Simulation summary

Task: estimate the PBEsol result for SrIn4 in I4/mmm.
Answer: product of resistivity and electron mean free path along the c direction 53.50 10⁻¹⁶ Ω m²

Q: What does r2SCAN give for hexagonal Pt<sub>2</sub>B in P6<sub>3</sub>/mmc, No. 194?
A: The product of resistivity and electron mean free path along the c direction is 9.836 10⁻¹⁶ Ω m².

Q: What does PBEsol give for α-Zr in P63/mmc?
A: The product of resistivity and electron mean free path along the c direction is 9.389 10⁻¹⁶ Ω m².

Q: What does r2SCAN give for tetragonal Lu<sub>3</sub>Zn<sub>2</sub>Ga in P4/mmm, No. 123?
A: The product of resistivity and electron mean free path along the c direction is 15.54 10⁻¹⁶ Ω m².

Task: estimate the r2SCAN result for AgIn2 in P4/nmm.
Answer: product of resistivity and electron mean free path along the c direction 14.42 10⁻¹⁶ Ω m²

Q: What does r2SCAN give for IrPt3 in P4/mmm?
A: The product of resistivity and electron mean free path along the c direction is 6.108 10⁻¹⁶ Ω m².

Q: What does r2SCAN give for tetragonal Ta<sub>4</sub>CoP in I422, No. 97?
A: The product of resistivity and electron mean free path along the c direction is 44.01 10⁻¹⁶ Ω m².

Q: What does PBEsol give for WMo2 in P4/mmm (on the lattice of TaMo2)?
A: The product of resistivity and electron mean free path along the c direction is 6.917 10⁻¹⁶ Ω m².

Task: estimate the r2SCAN result for rhombohedral Zr<sub>3</sub>C<sub>2</sub> in R-3m, No. 166.
Answer: product of resistivity and electron mean free path along the c direction 35.28 10⁻¹⁶ Ω m²

Q: What does PBEsol give for trigonal Ca<sub>2</sub>Cu<sub>3</sub> in P-3m1, No. 164?
A: The product of resistivity and electron mean free path along the c direction is 15.04 10⁻¹⁶ Ω m².

Q: What does r2SCAN give for Ti3Ru2Au in P4/mmm?
A: The product of resistivity and electron mean free path along the c direction is 15.40 10⁻¹⁶ Ω m².

Q: What does PBEsol give for tetragonal LaCo<sub>2</sub>B<sub>2</sub> in I4/mmm, No. 139 (biaxial ε<sub>∥</sub> = -2%, (001) plane)?
A: The product of resistivity and electron mean free path along the c direction is 10.34 10⁻¹⁶ Ω m², the total energy per atom referenced to zero strain is 10.77 meV per atom and the ⟨σ<sub>∥</sub>⟩ (tension positive) is -6.636 GPa.

Task: estimate the r2SCAN result for tetragonal CaTi<sub>2</sub>Ir<sub>2</sub> in I4/mmm, No. 139.
Answer: product of resistivity and electron mean free path along the c direction 13.51 10⁻¹⁶ Ω m²

Task: estimate the r2SCAN result for tetragonal ZrAlSe in P4/nmm, No. 129 (using the ZrGaSe cell parameters) (remark: doubtful).
Answer: product of resistivity and electron mean free path along the c direction 39.98 10⁻¹⁶ Ω m²

Q: What does r2SCAN give for hexagonal BaPd<sub>3</sub>Au<sub>2</sub> in P6/mmm, No. 191?
A: The product of resistivity and electron mean free path along the c direction is 15.17 10⁻¹⁶ Ω m².

Task: estimate the r2SCAN result for trigonal ordered TiTa<sub>0.5</sub>Nb<sub>1.5</sub> in P3m1, No. 156 (using the Ti<sub>2</sub>TaW<sub>3</sub> cell parameters).
Answer: product of resistivity and electron mean free path along the c direction 5.402 10⁻¹⁶ Ω m²

Task: estimate the r2SCAN result for tetragonal SrGe<sub>2</sub> in I4<sub>1</sub>/amd, No. 141.
Answer: product of resistivity and electron mean free path along the c direction 36.59 10⁻¹⁶ Ω m²

Task: estimate the r2SCAN result for tetragonal Y<sub>3</sub>Cu<sub>2</sub>Ag in P4/mmm, No. 123 (using the Y<sub>3</sub>Au<sub>2</sub>Ag cell parameters).
Answer: product of resistivity and electron mean free path along the c direction 15.70 10⁻¹⁶ Ω m²

Q: What does r2SCAN give for tetragonal Hf<sub>2</sub>Nb<sub>2</sub>Cu in I4/mmm, No. 139?
A: The product of resistivity and electron mean free path along the c direction is 20.87 10⁻¹⁶ Ω m².

Task: estimate the PBEsol result for tetragonal Sc<sub>2</sub>Si in P4/nmm, No. 129.
Answer: product of resistivity and electron mean free path along the c direction 25.03 10⁻¹⁶ Ω m²

Q: What does r2SCAN give for trigonal Ag<sub>2</sub>AuSn<sub>2</sub> in P3m1, No. 156?
A: The product of resistivity and electron mean free path along the c direction is 19.93 10⁻¹⁶ Ω m².

Q: What does r2SCAN give for tetragonal LaZrSi in P4/nmm, No. 129?
A: The product of resistivity and electron mean free path along the c direction is 26.46 10⁻¹⁶ Ω m².

Task: estimate the r2SCAN result for tetragonal HfV<sub>2</sub>CN<sub>2</sub> in I4mm, No. 107.
Answer: product of resistivity and electron mean free path along the c direction 144.5 10⁻¹⁶ Ω m²

Task: estimate the r2SCAN result for tetragonal BaCdIn<sub>3</sub> in I4mm, No. 107 (remark: doubtful).
Answer: product of resistivity and electron mean free path along the c direction 28.58 10⁻¹⁶ Ω m²

Task: estimate the r2SCAN result for tetragonal Co<sub>2</sub>AgAl<sub>3</sub> in P4/mmm, No. 123.
Answer: product of resistivity and electron mean free path along the c direction 11.27 10⁻¹⁶ Ω m²

Q: What does r2SCAN give for tetragonal TiPtCuZn in I-4m2, No. 119?
A: The product of resistivity and electron mean free path along the c direction is 11.16 10⁻¹⁶ Ω m².

Q: What does PBEsol give for anti-NiAs-type NbN?
A: The product of resistivity and electron mean free path along the c direction is 16.08 10⁻¹⁶ Ω m².

Task: estimate the r2SCAN result for tetragonal AlTaGe in P4/nmm, No. 129.
Answer: product of resistivity and electron mean free path along the c direction 28.77 10⁻¹⁶ Ω m²

Q: What does r2SCAN give for tetragonal Ta<sub>5</sub>Pd in P4/mmm, No. 123?
A: The product of resistivity and electron mean free path along the c direction is 15.04 10⁻¹⁶ Ω m².

Task: estimate the PBEsol result for CaCuGa2Ge in I4mm.
Answer: product of resistivity and electron mean free path along the c direction 54.53 10⁻¹⁶ Ω m²

Q: What does PBEsol give for trigonal SrAgZn<sub>2</sub>Si<sub>2</sub> in P-3m1, No. 164?
A: The product of resistivity and electron mean free path along the c direction is 13.42 10⁻¹⁶ Ω m².

Q: What does PBEsol give for SrNi2P2 in I4/mmm?
A: The product of resistivity and electron mean free path along the c direction is 20.43 10⁻¹⁶ Ω m².